DFT results

r2SCAN+rVV10 run on SnCdAsP (R3m, no. 160), recoil-free γ-ray resonance absorption by tin-119 finished: Sn isomer shift relative to CaSnO3 or SnO2 = 1.84 mm/s, Sn quadrupole splitting = 1.05 mm/s, principal component of the electric field gradient at the tin site = -12.7 ×10²¹ V/m², electric field gradient asymmetry η at the tin nucleus = 0.00
DFT-r2SCAN run on Sn2In2LaBa (P-3m1, no. 164), recoil-free γ-ray resonance absorption by tin-119 finished: Sn isomer shift relative to CaSnO3 or SnO2 = 1.98 mm/s, Sn quadrupole splitting = -0.24 mm/s, principal component of the electric field gradient at the tin site = 2.87 ×10²¹ V/m², electric field gradient asymmetry η at the tin nucleus = 0.00
r2SCAN+rVV10 run on BiSnPt2Ba (P21/m, no. 11), recoil-free γ-ray resonance absorption by tin-119 finished: Sn isomer shift relative to CaSnO3 or SnO2 = 1.77 mm/s, Sn quadrupole splitting = 0.79 mm/s, principal component of the electric field gradient at the tin site = -9.35 ×10²¹ V/m², electric field gradient asymmetry η at the tin nucleus = 0.29
DFT-r2SCAN run on SnAg2Ba5 (I4/mcm, no. 140), recoil-free γ-ray resonance absorption by tin-119 finished: Sn isomer shift relative to CaSnO3 or SnO2 = 1.90 mm/s, Sn quadrupole splitting = -0.06 mm/s, principal component of the electric field gradient at the tin site = 0.67 ×10²¹ V/m², electric field gradient asymmetry η at the tin nucleus = 0.00
DFT-r2SCAN run on SnIn2Mg5 (Immm, no. 71), recoil-free γ-ray resonance absorption by tin-119 finished: Sn isomer shift relative to CaSnO3 or SnO2 = 2.18 mm/s, Sn quadrupole splitting = -0.71 mm/s, principal component of the electric field gradient at the tin site = 8.56 ×10²¹ V/m², electric field gradient asymmetry η at the tin nucleus = 0.09
r2SCAN+rVV10 run on SnZnBr4 (C2/c, no. 15), recoil-free γ-ray resonance absorption by tin-119 finished: Sn isomer shift relative to CaSnO3 or SnO2 = 3.97 mm/s, Sn quadrupole splitting = 0.54 mm/s, principal component of the electric field gradient at the tin site = -6.52 ×10²¹ V/m², electric field gradient asymmetry η at the tin nucleus = 0.14
r2SCAN+rVV10 run on Nb4SnSe8 (C2/m, no. 12), recoil-free γ-ray resonance absorption by tin-119 finished: Sn isomer shift relative to CaSnO3 or SnO2 = 3.71 mm/s, Sn quadrupole splitting = -0.15 mm/s, principal component of the electric field gradient at the tin site = 1.72 ×10²¹ V/m², electric field gradient asymmetry η at the tin nucleus = 0.45
r2SCAN+rVV10 run on SnIn2CaTe4 (P2/m, no. 10), recoil-free γ-ray resonance absorption by tin-119 finished: Sn isomer shift relative to CaSnO3 or SnO2 = 3.37 mm/s, Sn quadrupole splitting = 0.21 mm/s, principal component of the electric field gradient at the tin site = -2.32 ×10²¹ V/m², electric field gradient asymmetry η at the tin nucleus = 0.86
DFT-r2SCAN run on Sn2IrNi (P-3m1, no. 164), recoil-free γ-ray resonance absorption by tin-119 finished: Sn isomer shift relative to CaSnO3 or SnO2 = 1.74 mm/s, Sn quadrupole splitting = -0.67 mm/s, principal component of the electric field gradient at the tin site = 8.06 ×10²¹ V/m², electric field gradient asymmetry η at the tin nucleus = 0.00
DFT-r2SCAN run on SnRh6V (P4/mmm, no. 123), recoil-free γ-ray resonance absorption by tin-119 finished: Sn isomer shift relative to CaSnO3 or SnO2 = 1.46 mm/s, Sn quadrupole splitting = -0.29 mm/s, principal component of the electric field gradient at the tin site = 3.49 ×10²¹ V/m², electric field gradient asymmetry η at the tin nucleus = 0.00
r2SCAN+rVV10 run on Ag2SnTe3 (Cmc21), 119Sn Mössbauer spectrum finished: Sn isomer shift relative to CaSnO3 or SnO2 = 1.99 mm/s, Sn quadrupole splitting = 0.91 mm/s, principal component of the electric field gradient at the tin site = -10.1 ×10²¹ V/m², electric field gradient asymmetry η at the tin nucleus = 0.75
DFT-r2SCAN run on SnPt2Sr2 (C2/c, no. 15), recoil-free γ-ray resonance absorption by tin-119 finished: Sn isomer shift relative to CaSnO3 or SnO2 = 1.75 mm/s, Sn quadrupole splitting = -0.20 mm/s, principal component of the electric field gradient at the tin site = 2.29 ×10²¹ V/m², electric field gradient asymmetry η at the tin nucleus = 0.52